r2SCAN+D3(BJ)+SOC gives a gold-for-silver substitution in MgY2Ag (space group Fm-3m) (substituted fraction x = 1/8) a density of states within about 0.4 eV of the Fermi energy of 0.858 states/eV per atom.
r2SCAN+SOC predicts that a zirconium-for-hafnium substitution (4-fold site) in Hf6PdAs2 (space group P31m) (substituted fraction x = 1/18) has a density of states within about 0.4 eV of the Fermi energy of 0.568 states/eV per atom.
HSE12s predicts that a neutral ruthenium monovacancy in YRuIrSi2 (space group I-4m2) (supercell size: 25 atoms) has a density of states within about 0.4 eV of the Fermi energy of 0.311 states/eV per atom.
optB88-vdW predicts that neutral yttrium on the scandium site in YSc2InN (space group P4/mmm) (supercell size: 30 atoms) has a density of states within about 0.4 eV of the Fermi energy of 0.479 states/eV per atom.
HSE06 gives Ca2Ir3Si (space group R-3m) a density of states within about 0.4 eV of the Fermi energy of 0.417 states/eV per atom.
r2SCAN+rVV10 predicts that a copper-for-nickel substitution (site 4 of 4) in TiMoNi4Si9 (space group Cm) (substituted fraction x = 1/12) has a density of states within about 0.4 eV of the Fermi energy of 0.377 states/eV per atom.
OFR2 predicts that CrIr7 (space group Fm-3m) has a density of states within about 0.4 eV of the Fermi energy of 0.835 states/eV per atom, a spin polarization near E_F of 14.73 % and a maximum spin magnetic moment on a single atom of 2.329 μB.
BEEF-vdW gives Ta2Ni4AlGe5 (space group I4/mmm) a density of states within about 0.4 eV of the Fermi energy of 0.486 states/eV per atom.
LDA predicts that Fe3Te4 (space group R-3) has a density of states within about 0.4 eV of the Fermi energy of 0.863 states/eV per atom, a spin polarization near E_F of 5.61 % and a maximum spin magnetic moment on a single atom of 1.857 μB.
SG4 gives Mg substituting for Sr in BaSrRhGe (space group R3m) (1 in 7) a density of states within about 0.4 eV of the Fermi energy of 0.889 states/eV per atom.
SOGGA11 predicts that a manganese-for-titanium substitution in TiIrSi (space group P31m) (substituted fraction x = 1/9) has a density of states within about 0.4 eV of the Fermi energy of 0.669 states/eV per atom, a spin polarization near E_F of -3.23 %, a net spin magnetic moment per cell of 2.843 μB and a maximum spin magnetic moment on a single atom of 3.168 μB.
LDA predicts that neutral aluminum on the yttrium site in Y2Ni4AlSi3 (space group P-4m2) (supercell size: 30 atoms) has a density of states within about 0.4 eV of the Fermi energy of 0.568 states/eV per atom.
OFR2 predicts that a neutral Zn-on-Pt antisite (4-fold site) in Ba2Pt3PdZn4 (space group P-4m2) (30-atom cell) has a density of states within about 0.4 eV of the Fermi energy of 0.364 states/eV per atom.
HSE06+D3(BJ) predicts that a neutral sulfur self-interstitial in NbWMoS6 (space group P3m1) (supercell size: 36 atoms) (remark: doubtful: the cell, or its vacuum, may be too small for this result) has a density of states within about 0.4 eV of the Fermi energy of 0.219 states/eV per atom.
PBEsol predicts that a chlorine-for-oxygen substitution (4-fold site) in post-perovskite CaIrO3 (substituted fraction x = 1/18) has a density of states within about 0.4 eV of the Fermi energy of 0.522 states/eV per atom.
PBEsol predicts that Mn7As2P2 (space group Amm2) has a density of states within about 0.4 eV of the Fermi energy of 0.888 states/eV per atom, a spin polarization near E_F of 0.75 %, a maximum spin magnetic moment on a single atom of 3.452 μB and an energy of mixing ΔE_mix (reference states: Mn7P4 and Mn7As4, both in space group P-6m2) of 39.93 meV atom⁻¹.
r2SCAN+D3(BJ)-ATM gives an oxygen-for-nitrogen substitution in Sc3GeN2 (space group P63/mmc) (substituted fraction x = 1/12) a density of states within about 0.4 eV of the Fermi energy of 0.219 states/eV per atom.
HSE06 predicts that PdAu (space group Pmma) has a density of states within about 0.4 eV of the Fermi energy of 0.445 states/eV per atom.
rVV10 gives a magnesium-for-aluminum substitution in D0c Pt3Al (25% Mg-doped) a density of states within about 0.4 eV of the Fermi energy of 0.636 states/eV per atom.
vdW-DF predicts that Sb substituting for Se (site 3 of 3) in Nb2W2S5Se3 (space group P1) (1 in 6) has a density of states within about 0.4 eV of the Fermi energy of 0.574 states/eV per atom.
HSE06 predicts that a neutral silver monovacancy (site 2 of 5) in PtAg15 (space group P-6m2) (supercell size: 32 atoms) has a density of states within about 0.4 eV of the Fermi energy of 0.256 states/eV per atom.
PBEsol gives a neutral Ni vacancy (next to 2 Ni, 3 Sb and 3 Sn) in Ni3Sn2Sb2 (space group P1) (35-atom cell) a density of states within about 0.4 eV of the Fermi energy of 0.433 states/eV per atom.
TM gives a (10-11)-oriented Pt surface (space group P63/mmc) (t_film = 8.6 Å) a density of states within about 0.4 eV of the Fermi energy of 1.322 states/eV per atom.
mBEEF gives 6R-TaS2 (space group R3m) a density of states within about 0.4 eV of the Fermi energy of 0.510 states/eV per atom.
HSE06 predicts that PdGeTe (space group P213) has a density of states within about 0.4 eV of the Fermi energy of 0.242 states/eV per atom.
HSE03 gives Y5N (space group R-3m) a density of states within about 0.4 eV of the Fermi energy of 0.979 states/eV per atom.
HSE06 gives a silicon-for-carbon substitution in Ta3CN2 (space group P-6m2) (substituted fraction x = 1/8) a density of states within about 0.4 eV of the Fermi energy of 0.323 states/eV per atom.
optPBE-vdW gives a phosphorus-for-nitrogen substitution in Ca4Pd2N (space group I4/mmm) (substituted fraction x = 1/5) a density of states within about 0.4 eV of the Fermi energy of 0.447 states/eV per atom.
PBEsol predicts that a nickel-for-zinc substitution in Pd8AuZn2 (space group Immm) (substituted fraction x = 1/6) has a density of states within about 0.4 eV of the Fermi energy of 1.049 states/eV per atom, a spin polarization near E_F of -9.36 %, a net spin magnetic moment per cell of 2.344 μB and a maximum spin magnetic moment on a single atom of 0.899 μB.
r2SCAN predicts that neutral tin on the palladium site (11-fold site) in Pd5SnSe (space group P4/mmm) (supercell size: 28 atoms) has a density of states within about 0.4 eV of the Fermi energy of 0.495 states/eV per atom.
PBEsol predicts that YbCu2 (space group P63/mmc) (remark: doubtful: the average over energy may be far from the value at the Fermi level itself, and can even change the other way) has a density of states within about 0.4 eV of the Fermi energy of 2.778 states/eV per atom.
HSEsol predicts that a neutral In interstitial in Sc2RhIn8 (space group P4/mmm) (33-atom cell) has a density of states within about 0.4 eV of the Fermi energy of 0.353 states/eV per atom.